Ti at the Σ5 (210)[001] symmetric tilt grain boundary in fcc Ir (one solute atom per 0.83 nm²) was studied in r2SCAN (remark: not checked against measurements; the fracture surfaces are metastable), where its surface segregation energy from a substitutional site in bulk Ir, solute at its most stable site on either fracture surface (negative if bound) equals -0.29 eV.